InSc2Al2N5 (Imm2)
functional: SG4
remark: doubtful
hole mass (harmonic mean over directions): 1.093 m_e